DFT results

Within DFT-HSE06, a near-interface Si vacancy in Al2O3/Si(001) (4.6 Å into the Si from interface 1, the upper (001) face of Si against Al2O3, at a site bonded to 4 Si) (remark: one site in one model; a metastable level; a nearby site is lower; a lower state of another sort isn't counted; includes a wider rearrangement of the stack; not converged with the cell's size; this method missed its lab check; includes rebonding) is found to have a vertical level above valence band of Si (charge 0 to -1) of 1.43 eV, a relaxation energy after the vertical transition (charge 0 to -1) of 0.35 eV, a vertical level above valence band of Si (charge -1 to 0) of 0.65 eV, a relaxation energy after the vertical transition (charge -1 to 0) of 0.43 eV and a mass-weighted displacement ΔQ between the charge states (0/-1) of 6.1 amu^½ Å. Within DFT-HSE06, interstitial Si near the interface of Si4O5N2 on Si(001) (1.6 Å into the Si from interface 1, bonded to 1 N + 1 O + 1 Si at charge +2, bonded to 2 Si at charge -1) (remark: one site in one model; one charge is only metastable; the defect moves or rebonds away from this site; this method missed its lab check; includes rebonding) is found to have a vertical level above valence band of Si (charge +1 to 0) of 0.57 eV, a relaxation energy after the vertical transition (charge +1 to 0) of 1.43 eV and a mass-weighted displacement ΔQ between the charge states (+1/0) of 21.6 amu^½ Å.